Calculated properties

| compound | space group | case | functional | remark | computed band gap Eg [eV] |
|---|---|---|---|---|---|
| ordered CdS0.5Se0.5 | P3m1, no. 156 | +2.4% isotropic strain within the (10-10) plane | HSE06@PBE | - | 1.2 |
| GaIn2PSb2 | P3m1, no. 156 | fixed In2GaAsSb2 cell | HSEsol | - | 0.0 |
| tetragonal TiPbO3 | P4mm, no. 99 | - | GW (G0W0@PBE) | - | 3.8 |
| PbSrGe2O6 | P4/mmm, no. 123 | [001] axis strained uniaxially by +2.25% | DFT (r2SCAN) | doubtful: so small a gap may close between the k-points | 0.1 |